Calculated properties

A (110) slab of TiNbRu₂ (Fm3̄m) (8.8 Å slab) was studied in DFT (PBE), where its mean nearest-neighbour (NN) spacing equals 2.623 angstrom, its height difference between the highest and lowest nuclei in the film equals 6.765 angstrom and its minimum distance between any two atoms equals 2.525 angstrom.